Simulation summary

Calculations on SnPbGe2P2As2 (Cm) (1 + 1 superlattice) with DFT-PBEsol yield a density of states within about 0.4 eV of the Fermi level of 0.311 states/eV per atom. With r2SCAN+rVV10, we obtain for a sheet of WSSe (two layers, parallel, Se over a hollow) a theoretical band gap of 1.20 eV. With DFT-PBEsol, we obtain for In2BiSbS4 (C2/m) a formation energy of -0.34 eV/atom. Calculations on Ag₂AlGaTe₄ (P3m1, trigonal) (1/1 superlattice) with DFT-PBEsol yield a density of 5.635 g/cm³, a mean distance to the nearest neighbour of 2.632 Å, a lattice constant a of 4.404 Å, a lattice constant c of 14.43 Å, a mean distance from Al to its 4 nearest neighbours of 2.708 Å and a mean distance from Ga to its 4 nearest neighbours of 2.712 Å. Calculations on Hf₂S₂TeSe (P3m1, trigonal) (1/1 superlattice) with PBE+D3(BJ) yield a density of 7.269 g/cm³, a mean distance to the nearest neighbour of 2.612 Å, a lattice constant a of 3.683 Å, a lattice constant c of 12.20 Å, a mean distance from Se to its 3 nearest neighbours of 2.673 Å and a mean distance from Te to its 3 nearest neighbours of 2.881 Å. Calculations on FeSeS (P2/m) (1 + 1 superlattice) with DFT-PBEsol (remark: doubtful) yield a static dielectric constant of 34.4. With DFT-PBE, we obtain for Cd₄BiAsCl₂ (P3m1, trigonal) (2/2 superlattice) a density of 4.996 g/cm³, a mean distance to the nearest neighbour of 2.742 Å, a lattice constant a of 4.661 Å, a lattice constant c of 28.43 Å, a mean distance from As to its 4 nearest neighbours of 2.662 Å and a mean distance from Bi to its 4 nearest neighbours of 2.800 Å. Calculations on TaNbCN (P3m1, trigonal) (2/2 superlattice) with rSCAN yield a formation energy of -0.86 eV/atom. With SCAN, we obtain for NbPbS₂ (P6₃/mmc, hexagonal) a theoretical band gap of 0.00 eV. Calculations on Zn₄S₂TeSe (I4̄2m, tetragonal) with Stillinger-Weber (force field) yield a shear modulus (Hill average) of 34.77 GPa, a Young's modulus (Hill average) of 91.33 GPa, an elastic constant C11 of 118.0 GPa, an elastic constant C12 of 63.88 GPa, an elastic constant C13 of 63.69 GPa and an elastic constant C33 of 114.9 GPa. Calculations on HfZr3C2N2 (Pmm2) (2 + 2 superlattice) with rSCAN yield a density of states within about 0.4 eV of the Fermi level of 0.191 states/eV per atom. Calculations on SrMgZnN₂ (P2/c, monoclinic) (2/2 superlattice) with DFT-PBE yield a formation energy of -0.49 eV/atom.